[LAK] TaTiSi2 [Pmn21], on the lattice of ZrTiSi2: calculated bandgap energy = 0.00 eV
[evGW0@r2SCAN] ZnGeO3 [Amm2, orthorhombic]: calculated bandgap energy = 4.46 eV
[HSE06 hybrid DFT] MgSiPBi [I2_12_12_1, orthorhombic]: calculated bandgap energy = 0.83 eV
[HSE06 hybrid DFT] ordered Mg0.75Zn0.25Se [P-43m, cubic]: calculated bandgap energy = 3.21 eV
[HSE06 hybrid DFT] SrMgC2O6 [R-3], -2% biaxial strain in the (0001) plane: calculated bandgap energy = 7.05 eV
[PBEsol+DMFT] HfTiGe2O8 [I-4], at 2 GPa: calculated bandgap energy = 3.97 eV
[HISS] KNaCdSiS2Se2 [P1, triclinic]: calculated bandgap energy = 2.88 eV
[r2SCAN+SOC] Ge13C [I-4m2, tetragonal], +2% isotropic strain within the (001) plane: calculated bandgap energy = 0.00 eV